With PET-OMat-S (machine-learned potential), we obtain for Rb3Na in Fm-3m an energy of mixing from Rb and Na in the Im-3m structure of 24.35 meV/atom.
With DFT-LDA, we obtain for RbNa in Pm-3m (remark: doubtful: it includes the strain energy of another functional's geometry) an energy of mixing from Rb and Na in the Im-3m structure of 23.13 meV/atom.